DFT results

| formula | system | method | remark | result |
|---|---|---|---|---|
| added chlorine atom in amorphous Ru50Ta50 | in one cell, at the most stable site, with nearby atoms Ta 2.48, Ru 2.49, Ta 2.49, Ta 2.51, Ta 2.59 Å away, without zero-point energy | RPBE on rescaled r2SCAN geometries | not checked against measurements; a learned potential made the glass | ΔE_sol per atom from Cl2(g) at the lowest-energy site 1.22 eV |
| an extra H atom in amorphous Ti37Al27C36 | in one cell, at the most stable site, with nearby atoms Ti 1.83, Ti 1.94, Ti 1.99 Å away, without zero-point energy | PBEsol on rescaled r2SCAN geometries | not checked against measurements; a learned potential made the glass | ΔE_sol per atom from H2(g) at the lowest-energy site -0.71 eV |
| an extra H atom in amorphous Ti35Si22N43 | in one cell, at the most stable site, with nearby atoms Ti 1.89, Ti 1.89, N 2.61 Å away, without zero-point energy | r2SCAN | not checked against measurements; a learned potential made the glass | ΔE_sol per atom from H2(g) at the lowest-energy site -0.31 eV |
| an extra H atom in amorphous WN | in one cell, at the most stable site, with nearby atoms N 1.03, N 2.33, N 2.40 Å away, without zero-point energy | RPBE on rescaled r2SCAN geometries | not checked against measurements; a learned potential made the glass | ΔE_sol per atom from H2(g) at the lowest-energy site -0.11 eV |
| added oxygen atom in amorphous W4N | one cell, deepest site, neighbors: W (2.01 Å), W (2.02 Å), W (2.07 Å), W (2.10 Å), ZPE excluded | PBEsol on rescaled r2SCAN geometries | not checked against measurements; a learned potential made the glass | energy of solution per solute atom at the most favorable site with respect to gas-phase triplet O2 -2.49 eV |
| added oxygen atom in amorphous Ti37Al27C36 | in one cell, at the most stable site, with nearby atoms Al 1.78, Al 1.79, Ti 1.99 Å away, without zero-point energy | RPBE on rescaled r2SCAN geometries | not checked against measurements; a learned potential made the glass | energy of solution per solute atom at the most favorable site with respect to gas-phase triplet O2 -3.75 eV |
| added nitrogen atom in amorphous Ta4N5 | in one cell, at the most stable site, with nearby atoms Ta 1.98, Ta 2.04, Ta 2.26, Ta 2.27, Ta 2.33 Å away, without zero-point energy | PBEsol on rescaled r2SCAN geometries | not checked against measurements; a learned potential made the glass | ΔE_sol per atom from N2(g) at the lowest-energy site -2.01 eV |
| an extra F atom in amorphous Ru50Ta50 | in one cell, at the most stable site, with nearby atoms Ta 2.09, Ta 2.20, Ta 2.30, Ta 2.42 Å away, without zero-point energy | PBEsol on rescaled r2SCAN geometries | not checked against measurements; a learned potential made the glass | ΔE_sol per atom from F2(g) at the lowest-energy site -2.27 eV |
| added oxygen atom in amorphous Ta4N | mean over sampled cells, zero-point vibrations neglected | RPBE on rescaled r2SCAN geometries | not checked against measurements; a most stable site has a host atom moved to another place, and a lower one may have been missed; a learned potential made the glass | energy of solution per solute atom at the most favorable site with respect to gas-phase triplet O2 -3.60 eV |
| added oxygen atom in amorphous Mo2C | mean over sampled cells, zero-point vibrations neglected | PBEsol on rescaled r2SCAN geometries | not checked against measurements; a learned potential made the glass | energy of solution per solute atom at the most favorable site with respect to gas-phase triplet O2 -2.62 eV |
| an extra O atom in amorphous TiSi | in one cell, at the most stable site, with nearby atoms Ti 2.02, Ti 2.03, Ti 2.10, Ti 2.17, Ti 2.23 Å away, without zero-point energy | PBEsol on rescaled r2SCAN geometries | not checked against measurements; a site's energy may be too low, if the glass itself settled; a learned potential made the glass | energy of solution per solute atom at the most favorable site with respect to gas-phase triplet O2 -3.97 eV |
| added carbon atom in amorphous Ta2N | mean over sampled cells, zero-point vibrations neglected | RPBE on rescaled r2SCAN geometries | not checked against measurements; a learned potential made the glass | solution energy at the most stable site (per atom, from diamond) -1.18 eV |